Computed values

[r²SCAN+rVV10] Bi3InMgLa (P21/m): mean ε2 over 800–2500 nm (interband only, no Drude term) = 16
[r²SCAN+rVV10] ordered Cs0.6Li0.4I (Imm2): electron DOS effective mass = 0.59 m_e, effective DOS Nc (T = 300 K) = 1.1e+19 cm⁻³, energy separation to the next conduction band = 0.09 eV, mh* = 1.6 m_e, valence-band density-of-states effective mass = 1.5 m_e, effective density of states in the valence band at 300 K = 4.5e+19 cm⁻³
[r2SCAN] PdIrP (P4/nmm): number of electrons in occupied 5d states per Ir atom = 7.9, centre of gravity of the occupied Ir 5d states with respect to the Fermi energy = -4.23 eV, number of electrons in occupied 4d states per Pd atom = 9.3, centre of gravity of the occupied Pd 4d states with respect to the Fermi energy = -3.14 eV, number of electrons in occupied 3p states per P atom = 3.4, centre of gravity of the occupied P 3p states with respect to the Fermi energy = -6.22 eV
[r2SCAN] LaCuMgS3 (P21/m): elastic stiffness constant C11 = 92.7 GPa, elastic stiffness constant C12 = 40.3 GPa, elastic stiffness constant C13 = 51.4 GPa, elastic stiffness constant C22 = 153 GPa, elastic stiffness constant C23 = 44.7 GPa, elastic stiffness constant C33 = 124 GPa
[HSE06] PdMnO6 (P1): calculated direct gap Eg^dir = 1.98 eV
[HSE06] NpCu2Na2S4 (C2/m): calculated direct gap Eg^dir = 1.62 eV
[r2SCAN] Ti3ZnB4 (Pmmm): shortest B–B bond length = 1.74 angstrom, nearest-neighbour bond length d(Ti–B) = 2.31 angstrom, nearest-neighbour bond length d(Zn–B) = 2.37 angstrom
[r²SCAN+rVV10] BaAg2ThBr8 (P-1): atomic volume = 33.5 A^3/atom